the reaction HCOOH* → COOH* + H* on Ru(10-15) precovered with 1.2 chd per nm², 1.69 nm² cell, chd: 1,3-cyclohexadiene / harmonic transition-state theory on rev-vdW-DF2 (remark: this method missed its lab check on clean surfaces' barriers; any barrier to entering the layer is left out; the saddle is mainly another motion than the bond's breaking) / log10 of the reactive uptake coefficient at 300 °C, excluding site blocking by the layer 0.0
HCOOH* → HCOO* + H* on EtCp-precovered Mo(110) (2.3 EtCp/nm²), surface cell area 1.75 nm² / harmonic transition-state theory on RPBE//rev-vdW-DF2 (remark: any barrier to entering the layer is left out) / log10 of the reactive uptake coefficient at 300 °C, excluding site blocking by the layer -3.9
elementary step Rh(acac)(CO)2* → Rh(CO)2* + acac* on Rh(111) predosed with Al to 11.4 per nm², 1.57 nm² cell, acac: acetylacetonate / harmonic transition-state theory on RPBE//rev-vdW-DF2 (remark: the layer has a lower arrangement that the search missed; the barrier may be far too high, as the path may not begin at the reactant's lowest pose; the surface itself rearranges; the layer rearranges into a higher form than its reference, and a lower one may exist; the search may have missed a lower arrangement of the layer; may be too fast, as any rise to the separated fragments isn't counted) / log10 of the reaction probability per gas-surface collision at 300 °C 0.0